{"compound": "AlGa7As4Sb4", "space_group": "P3m1", "method": "DFT-PBEsol", "energy of mixing from Ga2AsSb and Al2AsSb in the P3m1 structure [meV/atom]": 7.270}